Relaxed structures from a DFT study of atomic H adsorbed on Si-terminated NiSi2(111) precovered with 10.4 Si per nm²

They can include metastable forms and reference structures, such as a clean host or a free molecule. Learned potentials proposed many of the starting structures, and made any amorphous part.

A slab (HNi36Si84), relaxed in rev-vdW-DF2 with the first 54 atoms held:
121
Lattice="11.5344 0 0 -5.7672 9.9891 0 0 0 27.5" pbc="T T F"
Si 0 2.22 6
Si 3.845 2.22 6
Si 7.69 2.22 6
Si -1.922 5.55 6
Si 1.922 5.55 6
Si 5.767 5.55 6
Si -3.845 8.879 6
Si 0 8.879 6
Si 3.845 8.879 6
Ni 1.922 1.11 6.785
Ni 5.767 1.11 6.785
Ni 9.612 1.11 6.785
Ni 0 4.44 6.785
Ni 3.845 4.44 6.785
Ni 7.69 4.44 6.785
Ni -1.922 7.769 6.785
Ni 1.922 7.769 6.785
Ni 5.767 7.769 6.785
Si 0 0 7.57
Si 3.845 0 7.57
Si 7.69 0 7.57
Si -1.922 3.33 7.57
Si 1.922 3.33 7.57
Si 5.767 3.33 7.57
Si -3.845 6.659 7.57
Si 0 6.659 7.57
Si 3.845 6.659 7.57
Si 1.922 1.11 9.139
Si 5.767 1.11 9.139
Si 9.612 1.11 9.139
Si 0 4.44 9.139
Si 3.845 4.44 9.139
Si 7.69 4.44 9.139
Si -1.922 7.769 9.139
Si 1.922 7.769 9.139
Si 5.767 7.769 9.139
Ni 0 0 9.924
Ni 3.845 0 9.924
Ni 7.69 0 9.924
Ni -1.922 3.33 9.924
Ni 1.922 3.33 9.924
Ni 5.767 3.33 9.924
Ni -3.845 6.659 9.924
Ni 0 6.659 9.924
Ni 3.845 6.659 9.924
Si 0 2.22 10.709
Si 3.845 2.22 10.709
Si 7.69 2.22 10.709
Si -1.922 5.55 10.709
Si 1.922 5.55 10.709
Si 5.767 5.55 10.709
Si -3.845 8.879 10.709
Si 0 8.879 10.709
Si 3.845 8.879 10.709
Si 0.033 0.002 12.281
Si 3.877 0.003 12.283
Si 7.722 0.003 12.283
Si -1.891 3.306 12.282
Si 1.952 3.306 12.282
Si 5.798 3.308 12.282
Si -3.815 6.635 12.28
Si 0.029 6.632 12.278
Si 3.874 6.635 12.28
Ni -1.892 5.518 13.049
Ni 1.95 5.519 13.049
Ni 5.796 5.522 13.047
Ni -3.814 8.861 13.027
Ni 0.032 8.855 13.027
Ni 3.878 8.862 13.027
Ni 0.032 2.219 13.088
Ni 3.876 2.223 13.09
Ni 7.722 2.223 13.091
Si 1.954 1.09 13.835
Si 5.8 1.085 13.822
Si 9.647 1.091 13.835
Si -1.894 7.748 13.795
Si 1.958 7.749 13.795
Si 5.799 7.75 13.799
Si 0.032 4.43 13.872
Si 3.876 4.437 13.871
Si 7.721 4.437 13.87
Si -1.873 5.475 15.423
Si 1.968 5.476 15.423
Si 5.815 5.483 15.424
Si -3.794 8.879 15.387
Si 0.051 8.861 15.383
Si 3.896 8.88 15.387
Si 0.054 2.22 15.484
Si 3.887 2.214 15.475
Si 7.754 2.213 15.476
Ni 5.823 1.03 16.113
Ni 1.978 1.055 16.135
Ni 9.669 1.054 16.135
Ni -1.879 7.694 16.077
Ni 1.98 7.695 16.076
Ni 5.818 7.702 16.084
Ni 0.049 4.435 16.222
Ni 3.89 4.445 16.215
Ni 7.742 4.443 16.213
Si 5.817 3.182 16.905
Si -3.799 6.696 16.933
Si 0.05 6.683 16.921
Si 3.899 6.698 16.934
Si 0.055 0.022 16.981
Si 3.902 0.015 16.967
Si 7.741 0.016 16.968
Si 1.976 3.235 17.002
Si 9.658 3.235 17
Si -1.866 8.169 18.419
Si 1.973 8.17 18.418
Si 5.822 8.168 18.427
Si 0.053 4.883 18.7
Si 3.757 4.99 18.735
Si 7.881 4.99 18.736
Si 5.818 3.92 19.118
Si -1.846 3.589 19.363
Si 1.947 3.589 19.365
Si 0.054 7.185 19.428
Si -3.779 7.269 19.494
Si 3.886 7.269 19.492
H 5.818 2.949 20.264

A slab (HNi36Si84), relaxed in rev-vdW-DF2 with the first 54 atoms held:
121
Lattice="11.5344 0 0 -5.7672 9.9891 0 0 0 27.5" pbc="T T F"
Si 0 2.22 6
Si 3.845 2.22 6
Si 7.69 2.22 6
Si -1.922 5.55 6
Si 1.922 5.55 6
Si 5.767 5.55 6
Si -3.845 8.879 6
Si 0 8.879 6
Si 3.845 8.879 6
Ni 1.922 1.11 6.785
Ni 5.767 1.11 6.785
Ni 9.612 1.11 6.785
Ni 0 4.44 6.785
Ni 3.845 4.44 6.785
Ni 7.69 4.44 6.785
Ni -1.922 7.769 6.785
Ni 1.922 7.769 6.785
Ni 5.767 7.769 6.785
Si 0 0 7.57
Si 3.845 0 7.57
Si 7.69 0 7.57
Si -1.922 3.33 7.57
Si 1.922 3.33 7.57
Si 5.767 3.33 7.57
Si -3.845 6.659 7.57
Si 0 6.659 7.57
Si 3.845 6.659 7.57
Si 1.922 1.11 9.139
Si 5.767 1.11 9.139
Si 9.612 1.11 9.139
Si 0 4.44 9.139
Si 3.845 4.44 9.139
Si 7.69 4.44 9.139
Si -1.922 7.769 9.139
Si 1.922 7.769 9.139
Si 5.767 7.769 9.139
Ni 0 0 9.924
Ni 3.845 0 9.924
Ni 7.69 0 9.924
Ni -1.922 3.33 9.924
Ni 1.922 3.33 9.924
Ni 5.767 3.33 9.924
Ni -3.845 6.659 9.924
Ni 0 6.659 9.924
Ni 3.845 6.659 9.924
Si 0 2.22 10.709
Si 3.845 2.22 10.709
Si 7.69 2.22 10.709
Si -1.922 5.55 10.709
Si 1.922 5.55 10.709
Si 5.767 5.55 10.709
Si -3.845 8.879 10.709
Si 0 8.879 10.709
Si 3.845 8.879 10.709
Si 0.021 0 12.287
Si 7.721 0 12.286
Si -1.897 3.307 12.284
Si 1.943 3.301 12.276
Si 5.794 3.299 12.276
Si -3.821 6.63 12.275
Si 0.025 6.631 12.275
Si 3.869 6.639 12.275
Si -1.897 9.954 12.278
Ni 3.868 2.173 13.034
Ni 1.94 5.523 13.046
Ni 5.797 5.519 13.046
Ni -3.834 8.847 13.04
Ni 0.041 8.85 13.041
Ni 3.871 8.855 13.038
Ni 0.025 2.225 13.093
Ni 7.716 2.226 13.092
Ni -1.897 5.519 13.053
Si 1.943 1.077 13.83
Si 5.8 1.079 13.83
Si 9.64 1.085 13.848
Si 3.869 4.398 13.752
Si 1.957 7.743 13.833
Si 5.784 7.741 13.833
Si -1.896 7.751 13.798
Si 0.023 4.437 13.884
Si 7.72 4.436 13.885
Si 3.884 2.122 15.416
Si -1.884 5.473 15.438
Si 1.975 5.457 15.419
Si 5.792 5.455 15.421
Si -3.827 8.849 15.405
Si 0.062 8.851 15.405
Si 3.885 8.871 15.412
Si 0.043 2.221 15.496
Si 7.727 2.22 15.495
Ni 3.883 4.305 15.997
Ni 1.953 1.029 16.121
Ni 5.818 1.031 16.123
Ni 9.654 1.055 16.139
Ni -1.884 7.703 16.071
Ni 1.996 7.681 16.133
Ni 5.772 7.678 16.132
Ni 0.037 4.439 16.229
Ni 7.732 4.436 16.232
Si 3.881 6.512 16.851
Si -3.805 6.689 16.943
Si 0.037 6.691 16.941
Si 0.044 0.019 16.981
Si 3.885 0.031 16.989
Si 7.728 0.021 16.983
Si 2.005 3.229 16.952
Si 5.762 3.228 16.953
Si 9.654 3.232 17.001
Si -1.873 8.161 18.416
Si 1.977 8.202 18.459
Si 5.812 8.201 18.459
Si 0.036 4.925 18.73
Si 7.75 4.926 18.732
Si 3.892 5.335 18.94
Si -1.874 3.647 19.343
Si 2.065 3.815 19.253
Si 5.72 3.817 19.253
Si -3.791 7.228 19.452
Si 0.048 7.228 19.451
Si 3.895 7.569 19.682
H 3.892 8.078 21.099
